Computed values

## BaCd (Pm-3m), structure optimized with r2SCAN
r2SCAN with spin–orbit coupling results
ρλ at constant λ: 15.9 ×10⁻¹⁶ Ω m²

## Ta3Al2C (P4_132), structure optimized with r2SCAN
PBEsol results
v_F (Fermi-surface average): 3.11 ×10⁵ m/s

## amorphous In-Ga mixed oxide with a molar In-to-Ga ratio of 1:1, O atom (bonded to 1 In and 2 Ga; 2.57 Å from the defect) at interstitial H (charge +1; as a hydroxyl; nearest metals Ga at 2.4 Å, In at 2.6 Å, Ga at 2.9 Å, In at 3.0 Å and In at 3.2 Å)
HSE06 on r2SCAN geometries results
remark: such values missed their lab check; a learned potential made the glass
NQCC C_Q for ¹⁷O: 5.87 MHz

## reaction Ru(acac)3* → Ru(CH3C(O)CHC(CH2)O)(acac)2* + H* on Ru(0001) precovered with 12.6 Si per nm², 1.59 nm² cell, acac: acetylacetonate
harmonic transition-state theory on RPBE//rev-vdW-DF2 results
remark: the layer has a lower arrangement that the search missed; the barrier may be far too high, as the path may not begin at the reactant's lowest pose; the surface itself rearranges; the layer rearranges into a lower form than its reference; the search may have missed a lower arrangement of the layer; only an estimate, as no saddle converged; may be too fast, as any rise to the separated fragments isn't counted
log10 of the reactive uptake coefficient per gas-surface collision at T = 300 °C: -24.7

## adsorbate-free AlN(10-10), ordered monolayer of the thiol C18H38S (R-SH → RS* + H*, R = octadecyl, H* on a surface anion), 2.59 × 10¹⁴ molecules/cm², 2 per cell
optB88-vdW on rev-vdW-DF2 geometries results
remark: this kind of calculation missed its lab check; such changes were mostly too negative
work function change upon coating (vacuum level shift, no band bending): -0.69 eV

## Ne–Au pair (neutral atoms, isolated), lowest potential curve found, separated-atom asymptote set to zero
scalar-relativistic MP2 results
remark: not checked against measurements
pair potential V(r) at r = 0.7 Å: 385.4 eV
pair potential V(r) at r = 0.8 Å: 234.8 eV
pair potential V(r) at r = 0.9 Å: 146.8 eV
pair potential V(r) at r = 1 Å: 92.99 eV
pair potential V(r) at r = 1.1 Å: 59.47 eV
pair potential V(r) at r = 1.2 Å: 37.55 eV

## otherwise clean Si(001)-2×1, with one P atom just under the site, reaction GeH3* → GeH2* + H* (decomposition of an adsorbed fragment; the group's H moves to a surface Si atom that is three or more bonds from its site, and its Ge atom bonds to a surface Si atom that is two bonds from its site) at the two atoms of one dimer (Si-GeH3 and Si-H), 2.36 nm² cell
HSE06-D3(BJ)//r2SCAN+rVV10 results
remark: not checked against measurements; a bare dimer is flat rather than buckled in some state
reaction energy: -0.99 eV
energy of reaction to the product, lowest-energy site found: -1.21 eV

## SrTiO3 perovskite with 2 Nd on Sr sites and 1 strontium vacancy per 4 f.u., stress-free monoclinic Cm phase, most stable ordering found, pseudocubic frame with a ≤ b ≤ c
LDA results
remark: not checked against measurements; omits the quantum motion that keeps real SrTiO3 non-polar; includes local shifts around the defects
average Ti polar off-centering along a: 0.000 angstrom
site-averaged Ti polar displacement δ_b: 0.022 angstrom
mean Ti polar displacement along the c axis: 0.034 angstrom

## the aqueous conversion of [Ca(NH3)(H2O)7]²⁺ (square antiprismatic, singlet) to [Ca(NH3)(H2O)5]²⁺ (octahedral, singlet), balanced by liquid water
PBE0-D3(BJ)/SMD//B3LYP-D4 with no outer waters results
remark: not checked against measurements
standard free energy change ΔG° at 25 °C: 1.1 kJ mol⁻¹

## amorphous In-Ga-Zn oxide (In:Ga:Zn = 1:3:2), O atom (bonded to 1 In, 1 Ga and 1 Zn at 1.88 to 2.10 Å), defect-free, quenched sample 2
LAK on r2SCAN geometries results
remark: such values missed their lab check; a learned potential made the glass
NQCC C_Q for ¹⁷O: 4.83 MHz

## Sc adatom on a freestanding h-BN monolayer
rev-vdW-DF2 results
remark: not checked against measurements
E_form of the neutral defect relative to bulk hcp Sc: 3.56 eV

## reaction Al(dmap)I2* → Al(dmap)I* + I* on Al/Ni-terminated NiAl(110), dmap: 1-dimethylamino-2-propoxide
r2SCAN+rVV10//rev-vdW-DF2 results
remark: the same calculation in rev-vdW-DF2 missed its lab check; the barrier may be far too high, as the path may not begin at the reactant's lowest pose; the path may not begin at the reactant's pose; no saddle was found on the path
energy of the highest point on the proposed path relative to the gas-phase reactant: -1.11 eV

## surface reaction cyclo[C(CH2CH3)(SiCl)CHCHCHCH](ads) → EtCp(ads) + SiCl(ads) on Ru/Si-terminated RuSi(110) (CsCl structure)
rev-vdW-DF2 results
remark: not checked against measurements
reaction energy with each species adsorbed separately: 0.12 eV

## bromine-passivated (2×1) reconstruction of the silicon (001) surface, outside the reaction site, reaction SiH2Cl2(g) → SiH2Cl* + Cl* (dissociative adsorption) at the two atoms of one dimer (bare Si and bare Si), 2.36 nm² surface cell
transition-state theory on rev-vdW-DF2//r2SCAN+rVV10 results
remark: r2SCAN+rVV10 missed its lab check on barriers
log10 of the rate constant in s⁻¹ from the adsorbed state at 800 °C: 11.7
log10 of the rate constant in s⁻¹ from the adsorbed state at 1000 °C: 11.8

## copper incorporated at one Sc lattice site 2.6 Å beneath the ScSi(010) surface (Sc-terminated), axes c < a < b
rev-vdW-DF2 results
Δz of Cu from the topmost clean-surface atoms (positive outward): -3.05 angstrom
Cu offset from the lattice site: 0.72 angstrom
shortest d(Cu–Si): 2.43 angstrom
shortest d(Cu–Sc): 2.91 angstrom
Bader charge on Cu: -0.19 e
max. host atom displacement: 0.13 angstrom

## clean tungsten (110) surface, reaction Ru(tmm)(CO)3 → C7H5O3Ru* + H* (by C-H scission; Ru(tmm)(CO)3 = tricarbonyl(trimethylenemethane)ruthenium) at a full inhibitor layer of 3-hexyne (bound by hexyne → C6H9* + ½ H2; 3.4 per nm²), less one molecule per cell,, A = 1.48 nm², P = 10 Pa
transition-state theory on optB88-vdW//r2SCAN+rVV10 results
remark: not checked against measurements; assumes that the H is carried off; with estimated vibrations
log10 of the net rate per site in s⁻¹ at 150 °C, ignoring competing reactions: -0.8
log10 of the net rate per site in s⁻¹ at 250 °C, ignoring competing reactions: -1.3
log10 of the net rate per site in s⁻¹ at 350 °C, ignoring competing reactions: -1.6